Task: estimate the DFT-r2SCAN result for Fe4USi4 (space group I4/m) (remark: not the ground state).
Answer: total magnetic moment per atom 1.12 Bohr magnetons per atom

Q: What does DFT-r2SCAN give for VNiSrBaO6 (space group F-43m)?
A: The total magnetic moment per atom is 0.10 Bohr magnetons per atom.

Q: What does DFT-HSE06 give for Ta5Fe4Cu (space group P4/mmm) (on the lattice of Hf5Fe4Cu)?
A: The total magnetic moment per atom is 0.55 Bohr magnetons per atom.

Task: estimate the DFT-r2SCAN result for Cu2Gd (space group Imma) (biaxial ε∥ = +3%, (001) plane).
Answer: total magnetic moment per atom 2.47 Bohr magnetons per atom

Q: What does BLYP+SOC give for RuCe2LiO6 (space group C2/m)?
A: The total magnetic moment per atom is 0.10 Bohr magnetons per atom.

Task: estimate the rev-vdW-DF2 result for V2W2STe7 (space group P3m1) (biaxial ε∥ = -2%, (0001) plane).
Answer: total magnetic moment per atom 0.14 Bohr magnetons per atom

Q: What does r2SCAN-L give for Pd5Co (space group Cmmm) (remark: doubtful: the cells may be in different spin or electronic states, so their differences needn't come from the stated change)?
A: The total magnetic moment per atom is 0.60 Bohr magnetons per atom.

Task: estimate the r2SCAN+rVV10 result for NbCrBa2O6 (space group Fm-3m) (remark: not the ground state).
Answer: total magnetic moment per atom 0.30 Bohr magnetons per atom

Task: estimate the DFT (LDA) result for FePd4Au (space group Pmmm) (spins parallel).
Answer: total magnetic moment per atom 0.69 Bohr magnetons per atom

Q: What does LDA (VWN) give for PtVSe2Te2 (space group P-3m1) (using the TaPtSe2Te2 cell parameters)?
A: The total magnetic moment per atom is 0.15 Bohr magnetons per atom.

Q: What does DFT (LDA) give for Pd9Re2Zr (space group P4/mmm)?
A: The total magnetic moment per atom is 0.14 Bohr magnetons per atom.

Task: estimate the TM result for CuNi2 (space group P2/m).
Answer: total magnetic moment per atom 0.32 Bohr magnetons per atom